First-principles data

crystal, space group, method, net magnetic moment [μB per atom]
KZnBi, P63/mmc, HSE06 hybrid DFT, 0.0